First-principles data

Cu3GeO4 [Cm, monoclinic] | r2SCAN meta-GGA | net magnetic moment: 0.12 μB/atom
Y4PdZn3 [P4/mmm, tetragonal] | r2SCAN meta-GGA | permittivity at 633 nm (ε1): -2.2 | permittivity at 633 nm (ε2): 14
Pb5MgTi2Nb2O15 [Cm, monoclinic] | r2SCAN meta-GGA | nearest neighbours (Ti–O): 1.77 Å | nearest neighbours (Nb–O): 1.83 Å | nearest neighbours (Mg–O): 2.04 Å | nearest neighbours (Pb–O): 2.41 Å
C7HClKNO4 [P21/c, monoclinic] | r2SCAN+rVV10 | distance to the next valence band: 0.00 eV
Sr2PtO4 [Cmce, orthorhombic] | r2SCAN + SOC | valence spin splitting: 0.00 meV | valence spin splitting coefficient α: 0.00 eV Å | conduction spin splitting: 0.00 meV | conduction spin splitting coefficient α: 0.00 eV Å
La2Au3InGe4 [P-4m2] | r2SCAN meta-GGA | reflectance (450 nm): 56 % | reflectance (550 nm): 56 % | reflectance (633 nm): 56 % | reflectance (650 nm): 56 %
GdHIF [R-3m] | HSE06 hybrid DFT | theoretical band gap: 4.37 eV
Ti4TaFe [C2/m, monoclinic] | r2SCAN meta-GGA | mean Bader charge (Ti): 0.78 e | mean Bader charge (Ta): -1.09 e | mean Bader charge (Fe): -2.02 e
C22H16CoN14S2 [P-1, triclinic] | r2SCAN+rVV10 | shear modulus: 7.9 GPa | Young's modulus: 20.9 GPa | Poisson ratio: 0.32 | density: 1.75 g/cm³ | hydrostatic bulk modulus: 14.7 GPa | universal anisotropy index: 3.5
Ca4Pt2Zn3 [C2/m, monoclinic] | r2SCAN meta-GGA | states at the Fermi level per eV per atom of its element (Ca 3d): 0.46 | states at the Fermi level per eV per atom of its element (Pt 5d): 0.12 | states at the Fermi level per eV per atom of its element (Zn 3d): 0.006
Cs2CeTe3O12 [R-3m, rhombohedral] | r2SCAN meta-GGA | electron mass (in the ab plane): 1.7 m_e | electron mass (along c): 1.8 m_e
LaBeGe2 [Cmcm] | r2SCAN meta-GGA | permittivity at 633 nm (ε1): 2.9 | permittivity at 633 nm (ε2): 19
ScMn6AlGe5 [P-6m2, hexagonal] | r2SCAN meta-GGA | bulk modulus: 101 GPa
PtRhO4 [P2/m, monoclinic] | r2SCAN meta-GGA | elastic constant (C11): 252 GPa | elastic constant (C12): 138 GPa | elastic constant (C13): 220 GPa | elastic constant (C22): 498 GPa | elastic constant (C23): 176 GPa | elastic constant (C33): 322 GPa
ScHBr2 [P63/mmc] | r2SCAN+rVV10 | volume: 19.3 Å³/atom
Sr3PdGe3 [C2/m, monoclinic] | r2SCAN meta-GGA | volume: 26.6 Å³/atom